DFT results

When the K<sub>3</sub>BaNb<sub>4</sub>O<sub>12</sub> (411) surface (space group Im-3m) is calculated with r2SCAN+rVV10, the surface energy σ is 1.23 J/m^2.
When LuCuO<sub>2</sub> (space group P6<sub>3</sub>/mmc) is calculated with r2SCAN, the calculated band gap is 2.76 eV.
We ran r2SCAN on wurtzite-derived Mg2SbN3 (space group Cmc21) and found that its B<sub>0</sub> is 125 GPa.
When chalcopyrite lithium aluminum ditelluride is calculated with DD-RSH-CAM with spin-orbit coupling, the calculated band gap is 3.36 eV.
We ran r2SCAN on Sc3Te4 (space group I-43d) and found that its E<sub>form</sub> is -1.19 eV atom⁻¹.
When the (100) surface of Pt8Si2B (space group C2/m) is calculated with r2SCAN, the surface energy σ is 1.65 J/m^2.
We ran PBEsol on ScNi<sub>2</sub>Al (space group Fm-3m) and found that its shear modulus is 66 GPa and its modulus of elasticity in tension is 171 GPa.
When AgZn<sub>2</sub>GaS<sub>4</sub> (space group I-42m) is calculated with Boltzmann equation in the hybrid HSE06, the wave-like tunneling fraction of κ<sub>L</sub> at 300 K from the Boltzmann transport equation with HSE06 is 1.87 %, the max-to-min anisotropy ratio of the phonon thermal conductivity at 300 K from HSE06 BTE calculations is 1.11, the LTC in the most thermally resistive direction at 300 K from the phonon Boltzmann equation at the HSE06 level is 5.31 W/(m K), the average phonon linewidth-to-frequency ratio at 300 K from the Boltzmann transport equation with HSE06 is 1.75 % and the average lattice thermal conductivity at 300 K (HSE06) is 5.69 W/(m K).